At the DFT (PBEsol) level, Br substituting for S (8-fold site) in tetragonal Cu4KS3 (space group P4/mmm) (substitution level 1/12) shows a substitution energy of 0.19 eV.

According to MACE-MPA-0 (machine-learned potential), hexagonal AgCs3O (space group P6_3/mmc) has a volume per atom of 41.7 A^3/atom.

According to DFT (PBE), the (100) face of C54 TiGe2 (film thickness 3.8 Å) has a density of states within about 0.2 eV of the Fermi energy of 0.688 states/eV per atom.

At the SCAN level, a nanosheet of 3R-NbS2 (space group R3m) (3L) shows a work function Φ of 6.22 eV.

According to r²SCAN+rVV10, the (010) surface of FeB4 (space group Pnnm) (13.2 Å film) has a density of states within about 0.2 eV of the Fermi energy of 0.196 states/eV per atom, a spin polarisation of the electronic states near the Fermi level of -22.31 % and a largest on-site spin moment of 0.984 μB.

According to EAM (force field), tetragonal Co4Fe3 (space group I4mm) has a B0 of 189 GPa.

At the GLLB-SC level, tetragonal ZrO2 shows a calculated electronic band gap of 7.21 eV. In the lab, it shows a band gap of 5.8 eV (tetragonal).

At the DFT-LDA level, Ba substituting for K in cubic KCl (space group Pm-3m) (substitution level 1/16) (remark: doubtful: the moment doesn't fit the electron count, so bands are partly filled on this k-mesh) shows a total magnetic moment per cell of 0.778 μB and a largest on-site spin moment of 0.169 μB.

According to PET-OMat-S (machine-learned potential), a sheet of Hf2S2SeTe (space group Pm) (1 layer) (remark: doubtful: it includes the strain energy of another functional's geometry) has an enthalpy of formation of -1.33 eV per atom.

According to PBE+D3, the (11-20) face of rhombohedral InAuTe2 (space group R3m) (film thickness 9.1 Å) has a CBM depth below vacuum of 4.22 eV.

According to DFT (PBEsol), the (100) face of monoclinic ordered W0.4Mo0.6 (space group C2/m) (film thickness 6.4 Å) has a density of states within about 0.2 eV of the Fermi energy of 1.042 states/eV per atom.

According to DFT (PBE), a neutral Se-site vacancy (next to 3 Ti) in hexagonal TiWSe4 (space group P-6m2) (24-atom supercell, referenced to the pure elements) (remark: doubtful: it includes the strain energy of another functional's geometry) has an energy of formation of 1.20 eV.

According to DFT (PBEsol), the (110) face of tetragonal TiHf2C3 (space group I4/mmm) (film thickness 9.0 Å) has a calculated electronic band gap of 0.00 eV.

According to DFT (PBEsol), Fe substituting for Ni (site 1 of 3) in tetragonal Al7Ni6Ru (space group P4/mmm) (16.7% Fe-doped) has a density of states within about 0.4 eV of the Fermi energy of 0.515 states/eV per atom.

According to r2SCAN meta-GGA, a (100) film of Ru2GeSi (about 10 Å thick, with Sn for the outermost Ge) has a density of states within about 0.2 eV of the Fermi energy of 0.696 states/eV per atom.

According to DFT (PBE), rhombohedral AlBi2ScO6 (space group R3) has an enthalpy of formation of -2.06 eV per atom.

According to DFT (PBE), the (100) face of orthorhombic VTiO4 (space group Pmn2_1) (film thickness 4.4 Å) has a largest on-site spin moment of 0.687 μB.

At the DFT-LDA level, a slab model of the (001) surface of PdHfSi (roughly 11 Å in thickness, outermost Si sites occupied by Ni) shows a calculated electronic band gap of 0.00 eV.

At the PBE+D3(BJ) level, a neutral Se-site vacancy in 1T-TiSe2 (space group P-3m1) (supercell of 27 atoms, under selenium-rich conditions) shows an energy of formation of 2.40 eV.

At the DFT-LDA level, the (11-20) face of rhombohedral ordered Mg0.5Zn0.5Te (space group R3m) (film thickness 6.6 Å) (remark: doubtful: it includes the strain energy of another functional's geometry) shows a surface energy of 0.42 J m-2.

At the DFT (PBE) level, the (100) face of monoclinic ordered Hf0.5Zr0.5Au2 (space group C2/m) (film thickness 4.4 Å) shows a calculated electronic band gap of 0.00 eV.

At the PBEsol+D3 level, monoclinic AlB3N2P2 (space group Cm) (remark: doubtful: it includes the strain energy of another functional's geometry) shows an enthalpy of formation of -0.42 eV per atom.

According to DFT (PBE), the (110) surface of VPtNi (space group Pmmm) (8.5 Å film) (remark: doubtful: it includes the strain energy of another functional's geometry) has a surface energy of 2.23 J m-2.

According to DFT (PBE), a neutral Ru-site vacancy in B2 RuZr (supercell of 32 atoms) has a density of states within about 0.4 eV of the Fermi energy of 0.421 states/eV per atom.

At the HSE06@PBE level, a sheet of HfZrS4 (space group C2/m) (1 layer) shows a CBM depth below vacuum of 4.87 eV.

At the DFT (PBE) level, the (111) surface of Pd (space group Fm-3m) (9.1 Å film) shows a mean distance to the closest neighbouring atom of 2.785 angstrom, a slab thickness d between the centres of the outermost atoms of 6.838 angstrom and a minimum interatomic distance of 2.780 angstrom.

At the DFT-LDA level, Sn substituting for P in orthorhombic InP (space group Imm2) (-1.2% biaxial strain in the (110) plane, 1/16 doping) (remark: doubtful: it includes the strain energy of another functional's geometry) shows a substitution energy of 1.59 eV.

According to TPSS, neutral Sb on the Li site in tetragonal LiSb (space group P4/mmm) (supercell of 32 atoms) (remark: doubtful) has a density of states within about 0.4 eV of the Fermi energy of 0.317 states/eV per atom.

At the revPBE level, the (111) face of cubic Al3Ir (space group Pm-3m) (film thickness 13.3 Å) (remark: doubtful: the k-mesh, or the interpolation on it, may be too coarse) shows a density of states within about 0.2 eV of the Fermi energy of 0.295 states/eV per atom.

At the DFT (PBEsol) level, the (110) face of tetragonal MoGeSi (space group I4mm) (film thickness 6.9 Å) shows a surface energy of 2.16 J m-2.

According to r²SCAN+rVV10, neutral S on the Sn site in monoclinic SnHfTe3S (space group Pm) (24-atom supercell, referenced to the pure elements) (remark: doubtful: it includes the strain energy of another functional's geometry) has an energy of formation of 1.36 eV.

At the DFT (PBEsol) level, neutral Li in an interstitial position in tetragonal TiZrHfGeO8 (space group I-4) (24-atom supercell, referenced to the pure elements) shows an energy of formation of 0.53 eV.